Simulation summary

Crystal  Space group  Case  Functional  Remark  Result
organosilicate glass (SiCOH) with one methyl group to three Si (modelled as Si30C10O55H30)  -  reaction Si-CH3 + H2S → Si-SH + CH4 of one molecule with one Si-CH3 bond, at one 1.84 Å bond picked for a low product, with the attacked Si bonded to 3 O and 1 C, and the leaving C to 3 H and 1 Si at angles of 110°, 111° and 112° to the bond  r2SCAN+rVV10  this method missed its lab check on reaction energies; the glass is a bond-switching model  net reaction energy (zero at infinitely separated molecule and glass, byproduct evolved as free gas, exothermic negative) -0.68 eV
β-Ga$_2$O$_3$  No. 12  N$_{\mathrm{O}}$–Ge$_{\mathrm{Ga}}$, charge 0, at a 4-fold site of Ga and a 4-fold site of O, Cs symmetry, local vibrational mode: the only one, mainly a stretch of Ge-N  HSE06 at r2SCAN's lattice  its lab check passed, but had no case like this  ω$_{harm}$ 873 cm-1
bixbyite In$_2$O$_3$  No. 206  N$_{\mathrm{i}}$, net spin moment: 2 μB for charge +1, 1 μB for charge 0  HISS  the host also self-traps holes; such barriers missed their lab check, and real ones can be far lower  classical barrier for hole capture at charge state 0 (configuration-coordinate diagram) 0.53 eV; ΔE$_b$ for h⁺ capture (Marcus), initial charge state 0 0.34 eV
alpha-GaN  -  Zn$_{\mathrm{Ga}}$–Cd$_{\mathrm{Ga}}$, charge 0, spin 1, about C1 symmetry, nucleus: Zn with 4 N at 2.00 to 2.02 Å, part of the defect, 2.02 Å from the atom with the most spin  DD-PBE0 on HSE06 geometries  the isotropic part lacks core polarization  isotropic hyperfine coupling constant of ⁶⁷Zn -18.9 MHz; b(⁶⁷Zn) (hyperfine convention A∥ = a + 2b) -2.58 MHz